At the HSE06+SOC level, positive charge carriers (holes) in ordered MgTe0.2Se0.8 (I-4m2) shows a Seebeck coefficient at 600 K and a carrier concentration of 1e+18 cm⁻³ of 695 uV/K, a Seebeck coefficient at 600 K and a carrier concentration of 1e+19 cm⁻³ of 497 uV/K, a Seebeck coefficient at 600 K and a carrier concentration of 1e+20 cm⁻³ of 299 uV/K and a Seebeck coefficient at 600 K and a carrier concentration of 1e+21 cm⁻³ of 98 uV/K.
According to r2SCAN+SOC, electrons in MgAl2O4 (Cmcm) has a Seebeck coefficient at 600 K and a carrier concentration of 1e+18 cm⁻³ of -460 uV/K, a Seebeck coefficient at 600 K and a carrier concentration of 1e+19 cm⁻³ of -266 uV/K and a Seebeck coefficient at 600 K and a carrier concentration of 1e+20 cm⁻³ of -101 uV/K.
At the HSE06+SOC level, holes in SnGeTe2 (R3m) shows a Seebeck coefficient at 600 K and a carrier concentration of 1e+18 cm⁻³ of -80 uV/K, a Seebeck coefficient at 600 K and a carrier concentration of 1e+19 cm⁻³ of -25 uV/K and a Seebeck coefficient at 600 K and a carrier concentration of 1e+20 cm⁻³ of 99 uV/K.
At the r2SCAN+SOC level, mobile electrons in ordered Rb0.5Na0.5Li3SiO4 (C2/m) shows a Seebeck coefficient at 600 K and a carrier concentration of 1e+18 cm⁻³ of -504 uV/K, a Seebeck coefficient at 600 K and a carrier concentration of 1e+19 cm⁻³ of -308 uV/K and a Seebeck coefficient at 600 K and a carrier concentration of 1e+20 cm⁻³ of -131 uV/K.